First-principles data

MgCu2SnSe4 (magnesium copper tin selenide) in I-4 / r2SCAN / volume: 24.0 Å³ per atom
KSnGaF6 in P312 / r2SCAN / volume: 15.8 Å³ per atom